TaS₂ (R-3m, rhombohedral) (+3.6% strain along [11-20], no Poisson relaxation) was studied in r²SCAN+D3(BJ), where its density of electronic states g(E) within roughly 0.2 eV on either side of the Fermi level equals 0.548 states/eV per atom, its strain energy equals 12.19 meV/atom and its uniaxial normal stress (compression negative) equals 5.476 GPa.

Co₃Pt₂Fe₃ (R-3m, rhombohedral) was studied in DFT (r2SCAN), where its density of electronic states g(E) within roughly 0.2 eV on either side of the Fermi level equals 0.656 states/eV per atom, its spin polarization ratio near the Fermi energy equals -57.74 % and its max. atomic spin moment ms equals 3.174 μ_B.

CrPTe₃ (C2/m, monoclinic) was studied in DFT (r2SCAN), where its density of electronic states g(E) within roughly 0.2 eV on either side of the Fermi level equals 0.342 states/eV per atom, its spin polarization ratio near the Fermi energy equals 14.72 % and its max. atomic spin moment ms equals 3.180 μ_B.

Within DFT (r2SCAN), InPb₂ (I4/mmm, tetragonal) is found to have a density of electronic states g(E) within roughly 0.2 eV on either side of the Fermi level of 0.490 states/eV per atom.

Within MS1, AgCu₃Au₃ (I4mm, tetragonal) is found to have a density of electronic states g(E) within roughly 0.2 eV on either side of the Fermi level of 0.288 states/eV per atom.

PdAgGa₂ (P4/mmm, tetragonal) (using the PdCuGa₂ cell parameters) was studied in DFT-PBEsol, where its density of electronic states g(E) within roughly 0.2 eV on either side of the Fermi level equals 0.268 states/eV per atom and its mean Fermi speed equals 9.382 10⁵ m/s.

Within DFT-PBEsol, Y₃CoTe (P2₁/m, monoclinic) ([010]–[100] shear strain: +3%) is found to have a density of electronic states g(E) within roughly 0.2 eV on either side of the Fermi level of 0.818 states/eV per atom, a strain energy of 2.880 meV/atom and a tangential stress of 1.234 GPa.

Within r²SCAN+SOC, MoN (P6₃/mmc, hexagonal) (biaxial ε∥ = -1%, (11-20) plane) is found to have a density of electronic states g(E) within roughly 0.2 eV on either side of the Fermi level of 0.353 states/eV per atom.